## monoclinic Ag2In4Ga (space group C2/m)
r2SCAN meta-GGA results
elastic constant C11: 77.3 GPa
elastic constant C12: 41.6 GPa
elastic constant C13: 46.4 GPa
elastic constant C22: 71.9 GPa
elastic constant C23: 42.6 GPa
elastic constant C33: 92.6 GPa

## monoclinic Pb2TiO(SeO3)2ClF (space group P2_1)
r2SCAN meta-GGA results
elastic constant C44: 25.8 GPa
elastic constant C55: 24.5 GPa
elastic constant C66: 30.3 GPa
elastic constant C15: 8.0 GPa
elastic constant C25: 5.8 GPa
elastic constant C35: 6.0 GPa

## monoclinic Sr2Cu(BO3)2 (space group P2_1/c)
r2SCAN meta-GGA results
elastic constant C11: 99.8 GPa
elastic constant C12: 87.9 GPa
elastic constant C13: 42.9 GPa
elastic constant C22: 210 GPa
elastic constant C23: 66.3 GPa
elastic constant C33: 156 GPa

## tetragonal TiNiPtGa (space group I-4m2)
r2SCAN meta-GGA results
elastic constant C11: 254 GPa
elastic constant C12: 150 GPa
elastic constant C13: 164 GPa
elastic constant C33: 270 GPa
elastic constant C44: 94.8 GPa
elastic constant C66: 85.7 GPa

## monoclinic Ca2LaCu4Ga2 (space group C2/m)
r2SCAN meta-GGA results
elastic constant C46: 10.4 GPa

## triclinic Ag8Sb5As3S16 (space group P1)
r2SCAN meta-GGA results
elastic constant C11: 59.9 GPa
elastic constant C12: 24.2 GPa
elastic constant C13: 28.7 GPa
elastic constant C22: 79.6 GPa
elastic constant C23: 34.0 GPa
elastic constant C33: 69.6 GPa

## Ba3Fe2MoO9 (space group P-3m1)
r²SCAN+U results
elastic constant C11: 265 GPa
elastic constant C12: 95.3 GPa
elastic constant C13: 74.1 GPa
elastic constant C33: 284 GPa
elastic constant C44: 62.4 GPa
elastic constant C14: 27.9 GPa

## orthorhombic V2MnIr3 (space group Cmmm)
r2SCAN meta-GGA results
elastic constant C44: 168 GPa
elastic constant C55: 173 GPa
elastic constant C66: 206 GPa

## Ca6N3HBr2 (space group P-3m1)
r2SCAN meta-GGA results
elastic constant C11: 134 GPa
elastic constant C12: 37.4 GPa
elastic constant C13: 24.9 GPa
elastic constant C33: 95.2 GPa
elastic constant C44: 32.8 GPa
elastic constant C14: -0.4 GPa

## monoclinic TiF4 (space group C2/c)
r²SCAN+rVV10 results
elastic constant C11: 44.2 GPa
elastic constant C12: 4.7 GPa
elastic constant C13: 17.9 GPa
elastic constant C22: 31.1 GPa
elastic constant C23: 15.1 GPa
elastic constant C33: 40.2 GPa

## tetragonal TiTe4 (space group P4/mcc)
r²SCAN+rVV10 results
elastic constant C11: 86.0 GPa
elastic constant C12: 22.2 GPa
elastic constant C13: 9.3 GPa
elastic constant C33: 61.2 GPa
elastic constant C44: 14.6 GPa
elastic constant C66: 33.1 GPa

## C24H20N4O4 (space group P-1)
r²SCAN+rVV10 results
elastic constant C24: 5.4 GPa
elastic constant C25: -0.4 GPa
elastic constant C26: 5.2 GPa
elastic constant C34: -1.9 GPa
elastic constant C35: -9.8 GPa
elastic constant C36: 3.6 GPa